Formula; Space group; System; Functional; Remark; Result
AsGaPTl; R3m; (11-20) surface plane, film 6.2 angstroms in thickness; SevenNet-l3i5 (machine-learned potential); -; γ_surf 0.4 J m-2
orthorhombic caesium lead bromide; Pnma; (010) surface plane, film 4.7 angstroms in thickness; PET-MAD-S 1.6 (machine-learned potential); -; γ_surf 0.1 J m-2
GeLaPt; I4_1md; (110) surface plane, film 4.5 angstroms in thickness; PBE; doubtful: it includes the strain energy of another functional's geometry; γ_surf 1.0 J m-2
GaO6Sc3; R-3; neutral missing gallium atom, simulation box of 40 atoms; HSEsol; -; "calculated largest energy gap near the Fermi level 4.474 eV; calculated energy separation between the highest filled and lowest empty states 0.000 eV; net spin magnetization integrated over the cell 3 Bohr magnetons; largest local magnetic moment (spin contribution) 0.425 Bohr magnetons"
TaW2C3; P-6m2; neutral Ta-on-W antisite, 24-atom cell; r2SCAN; -; "average outward displacement of the defect's nearest neighbors 0.032 Å; maximum host-atom displacement Δr_max 0.036 Å"
LaSO; Cmce; (110) surface, 5.4 Å film; PBE; -; EA 2.0 eV
ScTe; P63/mmc; Cl substituting for Te (site 1 of 2), 25% Cl; rSCAN; -; N(E) within ~0.4 eV of EF 0.793 states/eV per atom
Ge2MgO6Zn; R3; neutral zinc on the germanium site (site 2 of 2), simulation box of 40 atoms; PBEsol; -; "net spin magnetization integrated over the cell 2 Bohr magnetons; largest local magnetic moment (spin contribution) 0.192 Bohr magnetons"